{"formula": "orthorhombic Mg2Cd2Se3Te", "sg": "Pmm2", "case": "neutral O interstitial (O_{i}), supercell of 32 atoms", "xc": "HSE06@PBE", "calculated width of the largest electronic gap close to EF [eV]": 1.915, "calculated energy separation between the highest filled and lowest empty states [eV]": 1.915}
{"formula": "rhombohedral Si4GeSn3", "sg": "R3m", "xc": "DFT (LDA)", "bulk modulus K [GPa]": 69}
{"formula": "tetragonal Sn2GeN4", "sg": "I-42d", "xc": "DFT (PBEsol)", "GH [GPa]": 35.40, "isotropic Young's modulus in the Voigt–Reuss–Hill (VRH) scheme [GPa]": 95.58, "max. Γ phonon freq. (computed cell) [cm-1]": 747.6, "Poisson's ratio from the Hill-averaged bulk and shear moduli": 0.350, "calculated Vickers hardness (empirical relation) [GPa]": 5.346}
{"formula": "rhombohedral NbSiC2(11-20) slab", "sg": "R3m", "case": "d_slab = 6.4 Å", "xc": "DFT (PBE)", "E_vac − E_VBM [eV]": 4.09}
{"formula": "orthorhombic In2AlNAs2(100) slab", "sg": "Imm2", "case": "d_slab = 5.8 Å", "xc": "DFT (PBE)", "electron affinity [eV]": 4.58}
{"formula": "chalcopyrite CuGaSe2(110) slab", "case": "d_slab = 4.0 Å", "xc": "hybrid DFT (HSE06)", "electron affinity [eV]": 3.36, "experiment": "CuGaSe2 (I-42d): electron affinity = 4 eV"}
{"formula": "Ga3Al2As5", "sg": "Imm2", "xc": "HSE06@PBE", "calculated VBM–CBM gap [eV]": 1.41, "experiment": "Al0.40Ga0.60As (alloy, F-43m): band gap = 1.92 eV (film, 296 K, band-edge photoluminescence peak energy, composition by AES)"}
{"formula": "trigonal Sn2PtS6", "sg": "P-3m1", "case": "N substituting for S (NS) (site 1 of 3), substituted fraction x = 1/24", "xc": "PBE+D3(BJ)", "largest local magnetic moment (spin contribution) [Bohr magnetons]": 0.523}